{"formula": "bond cleavage in HCOOH* to yield COOH* and H* on Mo(110) with an acetylacetonate adlayer of 2.3 ligands nm⁻²", "case": "1.75 nm² cell, acac: acetylacetonate", "xc": "RPBE//rev-vdW-DF2", "remark": "the layer has a lower arrangement that the search missed; the saddle is mainly another motion than the bond's breaking; the reactant is unbound in this method, so this means little", "barrier height from the adsorbed reactant to the transition state [eV]": 0.01}